Simulation summary

r²SCAN gives PtSi2 (Fm-3m) a current spin polarisation (positive for majority spin) of 0.00 %, a lowest Drude plasma frequency in any crystal direction of 5.13 eV, a ħω_p (largest principal component) of 5.13 eV, a resistivity × mean free path (ρλ) of 16.2 10⁻¹⁶ Ω m², a (ρλ)_min (best transport axis) of 16.2 10⁻¹⁶ Ω m² and a ρ × λ (worst-case axis) of 16.2 10⁻¹⁶ Ω m².
HSE predicts that ZnBe4Se5 (R3m) has a calculated smallest direct band-gap energy Eg,dir of 4.06 eV.
HSE predicts that Li4RuH6 (R-3c) has a calculated smallest direct band-gap energy Eg,dir of 3.88 eV and a calculated Eg (with SOC) of 3.78 eV.
r2SCAN+rVV10 predicts that antimonselite (antimony triselenide) has an effective hole mass mh* along the direction of largest mass of 2.93 m₀, an energy separation to the next band at the valence band maximum of 0.23 eV, a smallest energy separation to the next band among states near the valence band maximum of 0.00 eV and a magnitude of the exchange splitting of the valence band edge of 0.00 eV.
r2SCAN+rVV10 gives CaGeN2 (R-3m) a B0 of 181 GPa.
GGA-PBEsol gives PaSn4 (P4/mmm) a theoretical density of 9.33 g/cm³, an E_compound − E_competing phases of 29 meV/atom and a N(EF) of 0.82 per eV per atom.
GW (G0W0 from r2SCAN) gives cadmium silicon phosphide (Pna2_1) (start: r²SCAN) a calculated bandgap energy of 2.5 eV. Experimentally, CdSiP2 (I-42d) has a band gap of 2.2 eV.
r2SCAN+rVV10 predicts that Ti3AsSe2 (P-6m2) (remark: the magnetic order is undecided) has a net magnetic moment μ of 0.1 μ_B/atom.
r2SCAN+rVV10 predicts that Te2Se (C2) has a formation energy from the elements of 0.0 eV/atom.
r²SCAN gives MgAl4SiP6 (P-42_1m) a net magnetic moment μ of 0.0 μ_B/atom.
G0W0 with the Bethe-Salpeter equation (from r2SCAN) predicts that K2Hf3O6(O2) (C2/m) has a calculated Eg^opt (G0W0+BSE) of 3.69 eV, a G0W0-BSE energy of the first direct exciton of 3.69 eV and a calculated exciton binding energy Eb accounted for in the optical band gap of 0.97 eV.
an optimally tuned hybrid (PBE-based) predicts that Hf3SiO8 (P-43m) has a tuned fraction of short-range exact exchange of 26.3 % and a ⟨r²⟩ − ⟨r⟩² of the Wannier function used for tuning of 1.18 Å².
r²SCAN predicts that a (1 0 0)-oriented surface of vanadium dioxide (I4/m) has a surface energy σ of 0.5 J/m².
r²SCAN gives ordered Sr3.5Ca0.5Ta3VO12 (R32) a formation energy from the elements of -3.2 eV/atom.
Boltzmann transport at a constant relaxation time (r2SCAN's bands fitted to HSE06's, with spin-orbit coupling) predicts that CaSnSe2 (I4_1/amd) (temperature: 300, bands: hse06, doping: 19) has a thermoelectric power from the band structure alone for 10¹⁹ holes/cm³ at 300 K of 264 uV/K, a hole inertial (conductivity) effective mass at 300 K for p = 10¹⁹ cm⁻³ of 0.15 m₀, a Fermi surface complexity factor at a hole concentration of 10¹⁹ cm⁻³ and 300 K of 11.8, a p-type power factor maximised over carrier concentration at 300 K for a 10 fs scattering time of 16.6 μW/(cm K²), a p-type PF_max (best axis, 300 K, τ = 10 fs) of 24.5 μW/(cm K²) and a thermoelectric power factor (PF) anisotropy ratio, best/worst axis, with hole doping optimised for the best axis (T = 300 K) of 29.3.
phonons at Γ and the response to a field (r2SCAN+rVV10) predicts that LiMgSb (P4/nmm) (temperature: 900, bands: hse06, carriers: holes, doping: 19) has an effective PO phonon energy ħω_PO of 23 meV.
r²SCAN predicts that the (102) surface of aragonite CaCO3 (Pnma) has a surface energy σ of 0.6 J/m². In experiments on CaCO3 (R-3c), the surface energy is 0.23 J/m² (single crystal, solid-vapour).
r2SCAN, from the Fermi surface gives nickel ditelluride (Pnma) a mean intraband plasma frequency of 3.83 eV.
r²SCAN gives YIr2Ge2 (P4/nmm) a B0 of 176 GPa.
r2SCAN+rVV10 gives ruthenium monosilicide (F-43m) a net magnetic moment μ of 0.0 μ_B/atom.
r²SCAN gives a (1 0 -2)-oriented surface of Y3HfInAlSi4 (Pm) a surface energy σ of 1.0 J/m².
r²SCAN gives VWC (P21212) a B0 of 306 GPa.
phonons alone in PBEsol, at 300 K, with spin-orbit coupling predicts that Ti5ReOs4 (R-3m) has an electron-phonon resistivity at 300 K (SOC included) of 7.66 μΩ·cm and an electronic mean free path ℓ at T = 300 K with spin–orbit interaction of 25.9 nm.
r²SCAN gives a (1 1 2)-oriented surface of CaPt2Al2 (I4/mmm) a surface energy σ of 1.3 J/m².